Simulation summary

r2SCAN+U predicts that PuCdMg2O6 in No. 146 has a site moments (Pu) of 2.20 μB.